## native copper oxide, modeled as Cu2O(100) with 5.6 bridging OH groups per nm², versus amorphous SiO2 with 4.1 OH groups per nm², initial uptake of HfCl4 after the inhibitor butylphosphonic acid (100 Pa; a full layer wherever it stays), precursor at 10 Pa
transition-state theory on rev-vdW-DF2//r²SCAN+rVV10 (no better than guessing on published processes) results
remark: this method missed its lab check on sticking probabilities; first steps on ideal surfaces, not a film's selectivity; one patch of a glass that a learned potential made; the slab has a lower form; this approach missed its lab check on selectivity; uptake on SiO2 may be too high; uptake on oxidised Cu may be too low
lg of the uptake rate on surface-oxidised Cu relative to that on SiO2, at 150 °C: -54.9
lg of the uptake rate on surface-oxidised Cu relative to that on SiO2, at 250 °C: -45.2
lg of the uptake rate on surface-oxidised Cu relative to that on SiO2, at 350 °C: -38.5